r²SCAN predicts that Mo solute at the Σ9(114)[1-10] STGB in fcc Ir (substituting for Ir 1.8 Å from the boundary plane, one solute atom per 1.25 nm²) (remark: this method missed its lab check) has a ΔE_seg (bulk Ir substitutional reference, negative = exothermic segregation) of 0.01 eV.